First-principles data

Within DFT (r2SCAN), Mg2B24C in P-4n2 (at 600 K) is found to have a 100 × F_cubic/F_harmonic at classical thermal displacements of 17, a 100 × τ_4ph⁻¹/τ_total⁻¹ for heat-carrying modes of 11 and a wave-like tunneling share of κL in percent of 24.

Within r²SCAN+rVV10, CrPS4 in C2/m is found to have a spontaneous polarisation of 0.0 μC cm⁻².

Within hybrid DFT (HSE06), Ag2CuFeF7 in C2/c is found to have an ion-clamped dielectric constant of 2.70, a n of 1.64, a birefringence Δn of 0.054, a below-bandgap Fresnel reflectance of 0.059 and an electronic polarisability of 12.7 Å³ per formula unit.

Within r²SCAN+U, Nd2Co(SO4)2(TeO3)2 in P-1 is found to have a mean onsite force constant of the neodymium atoms of 208 N/m, a mean onsite force constant of the cobalt atoms of 187 N/m, a mean onsite force constant of the tellurium atoms of 489 N/m, a mean onsite force constant of the sulfur atoms of 1226 N/m and a mean onsite force constant of the oxygen atoms of 297 N/m.